First-principles data

CaYS2 (space group P4/mmm) | optB88-vdW | mean atomic volume 21.8 Å³/atom
CdPbAs2 (space group I-42d) | SG4 | mean atomic volume 29.4 Å³/atom
NbIrCo2 (space group Ama2) | LDA (remark: doubtful: it includes the strain energy of another functional's geometry) | ΔHf -0.34 eV per atom
Ti2ZnN (space group P63/mmc) | r²SCAN | mean atomic volume 13.1 Å³/atom
MnCoFe2 (space group P4/mmm), 3 + 3 superlattice | GGA-PBEsol | magnetic moment per atom 1.88 μ_B/atom
W4Ni (space group I4/m) | optPBE-vdW | density of states within about 0.4 eV of the Fermi energy 0.949 states/eV per atom
Co2Ni2In2BiSb (space group Pm), 2 + 2 superlattice | r²SCAN | average bond length from Bi to its 6 closest atoms 2.652 Å | average bond length from Sb to its 6 closest atoms 2.572 Å
Hf4Ir3Rh3 (space group Cmmm), 1 + 1 superlattice | TM | density of states within about 0.4 eV of the Fermi energy 0.697 states/eV per atom